DFT results

compound & symmetry & system & functional & result \\
\hline
Ga3Al2P2As3 & Imm2 & (100) surface, 4.0 Å film & DFT-LDA & valence band maximum below the vacuum level 5.62 eV \\
TiMoC & P3m1 & (11-20) surface, 7.5 Å film & PET-OMat-S (machine-learned potential) & surface energy γ 3.03 J/m² \\